DFT results

With r2SCAN+rVV10, we obtain for Ta3MoS2 (space group P4mm) a ρ of 11.68 g cm⁻³, a signed distance to the hull of all other phases (positive above) of 100 meV/atom, a cohesive energy of the solid of 6.87 eV/atom and an electronic DOS g(EF) of 0.54 per eV per atom. With r2SCAN+U, we obtain for Ba3AcFe4O12 (space group Im-3m) a ρ of 7.02 g cm⁻³, a signed distance to the hull of all other phases (positive above) of 9 meV/atom and an electronic DOS g(EF) of 0.13 per eV per atom.